First-principles data

r²SCAN gives tetragonal Ag2PtSc (I4/mmm) a principal EFG component Vzz at the Sc site of 1.57 ×10²¹ V/m², an electric field gradient asymmetry η at the scandium nucleus of 0.00, an absolute value of the nuclear quadrupole coupling constant of scandium of 8.34 MHz, a highest Sc NQR frequency of 1.79 MHz, a principal EFG component Vzz at the Ag site of -2.11 ×10²¹ V/m² and an electric field gradient asymmetry η at the silver nucleus of 0.00.